Computed values

Within optB88-vdW//r2SCAN+rVV10, a full inhibitor layer of hexafluoroacetylacetone (enol) (bound by Hhfac → C5HO2F6* + ½ H2) on pristine Ru(0001) (1.57 nm² cell, 2.5 molecules per nm²) (remark: r2SCAN+rVV10 missed its lab check on layers' densities and losses) is found to have a mean reaction energy per molecule of -1.83 eV and a reaction energy of putting back the most weakly held molecule of -1.60 eV. A full inhibitor layer of 1,2-ethanedithiol (bound by ethanedithiol → C2H5S2* + ½ H2) on pristine Cu(111) (1.48 nm² cell, 6.1 molecules per nm²) was studied in RPBE//r2SCAN+rVV10 (remark: r2SCAN+rVV10 missed its lab check on layers' densities and losses), where its mean reaction energy per molecule equals -0.06 eV and its reaction energy of putting back the most weakly held molecule equals 0.33 eV. Within ωB97M-V//r2SCAN+rVV10, a full inhibitor layer of butyltrihydroxysilane (bound by Si(nBu)(OH)3 + NH2* → SiC4H11O3* + NH3) on amorphous Si3N4 with 4.3 NH2 and 4.3 NH per nm² (1.16 nm² cell, 3.4 molecules per nm²) (remark: r2SCAN+rVV10 missed its lab check on layers' densities and losses; one patch of a glass that a learned potential made; the slab has a lower form) is found to have a mean reaction energy per molecule of -1.55 eV and a reaction energy of putting back the most weakly held molecule of -1.67 eV. A full inhibitor layer of trimethoxy(phenyl)silane (bound by SiPh(OMe)3 → SiC8H11O2* + CH3O*) on bare (100) face of TiN (1.78 nm² cell, 1.1 molecules per nm²) was studied in r2SCAN+rVV10 (remark: this method missed its lab check on layers' densities and losses; the full layer's count is a toss-up), where its mean reaction energy per molecule equals -2.18 eV and its reaction energy of putting back the most weakly held molecule equals -2.31 eV. Within RPBE//r2SCAN+rVV10, a full inhibitor layer of 1-hexene (bound by BuCHCH2 → C6H11* + ½ H2) on pristine W(110) (1.48 nm² cell, 3.4 molecules per nm²) (remark: r2SCAN+rVV10 missed its lab check on layers' densities and losses) is found to have a mean reaction energy per molecule of 0.09 eV and a reaction energy of putting back the most weakly held molecule of 0.90 eV. A full inhibitor layer of ethanethiol (bound by EtSH → C2H5S* + ½ H2) on pristine Mo(110) (1.54 nm² cell, 5.9 molecules per nm²) was studied in r2SCAN+rVV10 (remark: this method missed its lab check on layers' densities and losses), where its mean reaction energy per molecule equals -2.56 eV and its reaction energy of putting back the most weakly held molecule equals -2.02 eV. A full inhibitor layer of butylphosphonic acid (bound by BuPO3H2 + OH* → PC4H10O3* + H2O) on amorphous HfO2 with 6.7 OH per nm² (1.19 nm² cell, 3.3 molecules per nm²) was studied in r2SCAN+rVV10 (remark: this method missed its lab check on layers' densities and losses; one patch of a glass that a learned potential made; sensitive to the site; some protons have moved), where its mean reaction energy per molecule equals -1.79 eV and its reaction energy of putting back the most weakly held molecule equals -1.36 eV. Within rev-vdW-DF2//r2SCAN+rVV10, a full inhibitor layer of phenol (bound by phenol + OH* → C6H5O* + H2O) on amorphous Al2O3 with 7.2 OH per nm² (1.11 nm² cell, 3.6 molecules per nm²) (remark: r2SCAN+rVV10 missed its lab check on layers' densities and losses; one patch of a glass that a learned potential made; the slab has a lower form) is found to have a mean reaction energy per molecule of -0.35 eV and a reaction energy of putting back the most weakly held molecule of -0.31 eV. Within HSE06-D3(BJ)//r2SCAN+rVV10, a full inhibitor layer of ethanol (bound by EtOH → C2H5O* + H*, opening a bond of the surface) on methyl-terminated amorphous SiO2 with residual OH (2.8 Si-CH3 and 1.4 OH per nm²), a model of SiOCH (1.45 nm² cell, 3.4 molecules per nm²) (remark: r2SCAN+rVV10 missed its lab check on layers' densities and losses; one patch of a glass that a learned potential made; sensitive to the site; the slab may have a lower form; this layer may not form) is found to have a mean reaction energy per molecule of -0.80 eV and a reaction energy of putting back the most weakly held molecule of -0.65 eV. Within ωB97M-V//r2SCAN+rVV10, a full inhibitor layer of butylphosphonic acid (bound by BuPO3H2 + OH* → PC4H10O3* + H2O) on hydroxylated m-ZrO2(-111) surface (4.5 bridging OH/nm²) (1.33 nm² cell, 4.5 molecules per nm²) (remark: r2SCAN+rVV10 missed its lab check on layers' densities and losses) is found to have a mean reaction energy per molecule of -1.90 eV and a reaction energy of putting back the most weakly held molecule of -1.89 eV. A full inhibitor layer of 3-hexyne (bound by hexyne + H* → C6H11*) on 2×1-reconstructed Si(100) with both atoms of each dimer terminated by one H apiece (1.18 nm² cell, 3.4 molecules per nm²) was studied in HSE06-D3(BJ)//r2SCAN+rVV10 (remark: r2SCAN+rVV10 missed its lab check on layers' densities and losses; this layer may not form), where its mean reaction energy per molecule equals -2.22 eV and its reaction energy of putting back the most weakly held molecule equals -2.12 eV.